Simulation summary

orthorhombic MoPt₂Si₃ (Pmc2₁), r2SCAN structure, axes a < c < b by r2SCAN + Boltzmann transport with a constant mean free path (remark: this method missed its lab check; the bands' parts of the mean Hall coefficient nearly cancel, so unequal scattering could change even its sign; so anisotropic that a polycrystal's value can lie far from the mean) => ordinary Hall effect (OHE) coefficient in a weak a-axis magnetic field at 295 K (negative for electrons) -3.29 ×10⁻¹⁰ m³/C, normal Hall coefficient at 295 K (low field along b, negative for n-type conduction) 1.32 ×10⁻¹⁰ m³/C, initial slope dρ_H/dB of the ordinary Hall resistivity at 295 K for B ∥ c (negative if electron-like) 1.06 ×10⁻¹⁰ m³/C, direction-averaged initial slope dρ_H/dB of the ordinary Hall resistivity at 295 K (negative if electron-like) -0.305 ×10⁻¹⁰ m³/C